Simulation summary

With ωB97M-V/SMD//B3LYP-D4 with no outer waters, we obtain for [B(H3SiO4)(OH)2](aq) (trigonal planar, singlet, ligand bound by 1 O, protonated at O ×3; ligand, in any protonation state: silicate) a B–O(ligand) Wiberg bond index of 0.94, a lowest B–hydroxide bond order (Wiberg) of 1.00 and a maximum B–OH Wiberg bond index of 1.01.